We ran PBEsol+SOC on EuFCl in P4/nmm, no. 129 (uniaxially strained by -1% along [001]) and found that its largest single-site spin moment (m_max) is 6.639 Bohr magnetons and its largest orbital moment magnitude on any atom is 0.054 Bohr magnetons.
We ran r2SCAN+D4 on C20F18 in C2, no. 5 and found that its atomic volume is 11.2 Å³ per atom.
We ran HSE06+BSE on SbF3 in P63/mmc and found that its lowest direct exciton binding energy is 0.619 eV, its energy of the lowest optically active exciton is 5.052 eV, its optical absorption threshold at 10 per micron is 4.811 eV, its spectral reflectance at 589 nm is 14.62 % and its real refractive index (589 nm) is 2.238. In experiments on SbF3 (Ama2), the refractive index is 1.574 (at 589 nm, least principal value).
We ran BEEF-vdW on SnIn4Te4 in Pa-3, no. 205 and found that its atomic volume is 37.1 Å³ per atom.
We ran r2SCAN on TiMo3As8 in Pm and found that its average DOS within approximately ±0.4 eV of the Fermi level is 0.404 states/eV per atom.
When ordered Co2Si0.5Ge0.5 in Pmn2_1, no. 31 (constrained to the Ru4SiGe lattice) is calculated with PBEsol, the magnetic moment is 0.53 μB/atom.
We ran GAM on SnPbMg2Se4 in Pmm2, no. 25 and found that its E_form is -0.49 eV/atom.
When 15R-ZnS in R3m, no. 160 is calculated with LDA, the direction-averaged hole mass mh (harmonic mean) is 0.397 m₀. In the lab, ZnS (wurtzite, P63mc) shows a hole mass of 0.6 m_e.